Simulation summary

Zn2In2GaGe in P1 (-0.8% biaxial strain in the (001) plane) was studied in PET-MAD-S 1.6 (machine-learned potential) (remark: doubtful), where its volume equals 19.9 Å³/atom.